Calculated properties

Within HISS, C (I4/mmm) is found to have a computed band gap of 0.00 eV. Experiment gives C (diamond, Fd-3m) a band gap of 5.5 eV (298 K). CoW₈ (I4/mmm, #139) was studied in PET-OMat-S (machine-learned potential) (remark: without LO-TO splitting), where its highest phonon wavenumber at q = 0 (without LO–TO splitting) equals 201 1/cm. BrClFH₃Pb (Pnma, #62) (pressure: 4 GPa) was studied in WC, where its m_h* (harmonic average over directions) equals 0.903 m_e. Within r2SCAN meta-GGA, Ag₃Au₂Y₃ (P6̄2m, #189) is found to have an a of 7.463 Å, a cell parameter along the c axis of 3.757 Å, a D_calc of 9.019 g/cc and a mean nearest-neighbour distance of 2.943 Å. SiC (silicon carbide) (P3m1, #156) (sheared by +1.5% between the [112̄0] and [0001] axes) was studied in DFT-LDA, where its m_h* (harmonic average over directions) equals 0.641 m_e, its total energy per atom referenced to zero strain equals 1.187 meV/atom and its stress in shear equals 2.480 GPa. Experimentally, unstrained SiC (α, P63mc) has a hole mass of 1 m_e (weighted average). Within PET-MAD-S 1.6 (machine-learned potential), cubic BTO ((001) in-plane biaxial strain of -2.4%, no out-of-plane cell relaxation) is found to have a total energy per atom referenced to zero strain of 19.98 meV/atom and a mean in-plane stress σ_∥ (positive = tensile) of -11.15 GPa. Within DFT-LDA, TiWAs (P-62m) (remark: doubtful: it includes the strain energy of another functional's geometry) is found to have an enthalpy of formation of -0.47 eV atom⁻¹. Cd₂Mg₂SSe₃ (P3m1, #156) was studied in GGA-PBEsol, where its m_h* (harmonic average over directions) equals 0.385 m_e, its Voigt–Reuss–Hill shear modulus equals 15.27 GPa, its Young's modulus E in the Hill approximation equals 41.73 GPa, its second-order elastic constant C11 equals 74.13 GPa and its second-order elastic constant C12 equals 44.88 GPa. Within r2SCAN meta-GGA, Pb₂SSe₅Zn₄ (P3m1, #156) is found to have a m_e* of 1.17 m_e. I₆SnSr₂ (R3̄m, #166) (pressure: 1 GPa) was studied in HSE06+D3, where its computed band gap equals 2.42 eV. Within HISS, a sheet of USbAsO6 (+2% biaxial strain in its plane) (remark: doubtful) is found to have a valence band maximum below the vacuum level of 7.40 eV. Within DFT-LDA, Ba₄Pt (Pm3̄m, #221) is found to have a B_0 of 29 GPa. CoMg₂Sc₂ (I4/mmm, #139) (pressure: 8 GPa) was studied in BEEF-vdW, where its net magnetic moment μ equals 0.13 μB/atom. Al₃Mn₂Pd (P4/mmm, #123) (AFM, alternating (110) planes) was studied in r2SCAN meta-GGA, where its net magnetic moment μ equals 0.00 μB/atom. CuMg₂O₆Rh (R3, #146) (+2% strain applied along the [112̄0] axis) was studied in r2SCAN meta-GGA, where its cell parameter along the c axis equals 13.36 Å, its D_calc equals 5.172 g/cc, its mean nearest-neighbour distance equals 1.951 Å, its min. Rh–1NN distance equals 1.925 Å, its longest Rh–X distance (X = first-shell neighbor) equals 2.018 Å and its average strain perpendicular to the loading direction equals -0.651 %. BiIn₂NiPd (P3m1, #156) was studied in r2SCAN meta-GGA, where its cell volume per atom equals 20.7 Å^3/atom.